First-principles data

crystal, symmetry, system, observed, theory, remark, result
hexagonal gallium arsenide (GaAs), P63/mmc, at p = 1.5 GPa, GaAs (F-43m) at ambient pressure: Young's modulus = 116 GPa; GaAs (phase not stated) at ambient pressure: shear modulus = 46.6 GPa (isotropic average), GFN1-xTB (tight binding), -, shear modulus (Hill average) 14.43 GPa; Young's modulus (Hill average) 38.14 GPa; elastic constant C11 143.5 GPa; elastic constant C12 90.57 GPa; elastic constant C13 12.23 GPa; elastic constant C33 12.61 GPa
orthorhombic LaInO3, Pnma, -, -, PBEsol+D3, -, calculated smallest direct gap 2.640 eV
cubic CeSn3, Pm-3m, -, -, PBEsol, -, Poisson's ratio (Hill average) 0.269; longitudinal speed of sound in a polycrystal 3.879 km/s; transverse speed of sound in a polycrystal 2.182 km/s; elastic Debye temperature 247.6 K
orthorhombic Y2Ni8GaAl, Cmmm, -, -, PBE, -, density of states within about 0.4 eV of the Fermi level 0.666 states/eV per atom
Co2NiCu, Cm, -, -, PBEsol, -, volume 10.6 Å³/atom
monoclinic Pt6CoNiSi8, Cm, +3% (001) biaxial strain, -, LDA, -, density of states within about 0.4 eV of the Fermi level 0.299 states/eV per atom
rhombohedral InAlO3, R3m, +1.6% [0001] uniaxial strain, -, SevenNet-l3i5+D3(BJ) (machine-learned potential), -, "energy relative to the unstrained cell 2.095 meV/atom; uniaxial stress, positive in tension 3.811 GPa"
cubic Pb2TiSnO6, Fm-3m, -, -, SevenNet-l3i5 (machine-learned potential), without LO-TO splitting, highest zone-center phonon 761 cm-1
hexagonal tungsten sulfoselenide (WSeS), P-6m2, +1.2% (0001) biaxial strain, -, GFN1-xTB (tight binding), -, "hole mass (harmonic mean over directions) 0.688 m_e; energy relative to the unstrained cell 3.441 meV/atom; mean in-plane stress, positive in tension 2.523 GPa"
Sc2AlN3, P-3m1, -, -, PBEsol, -, lowest optical phonon at the zone centre (negative if imaginary) 185.7 cm⁻¹
hexagonal CaHgOS, P63mc, -1.6% (0001) biaxial strain, -, SevenNet-0 (machine-learned potential), without LO-TO splitting, highest zone-center phonon 467 cm-1
ReSSe, R3m, -, -, rev-vdW-DF2, -, density of states within about 0.2 eV of the Fermi level 0.761 states/eV per atom; mean Fermi velocity 3.198 10⁵ m/s; shear modulus (Hill average) 22.59 GPa; Young's modulus (Hill average) 58.65 GPa; elastic constant C11 130.8 GPa; elastic constant C12 9.13 GPa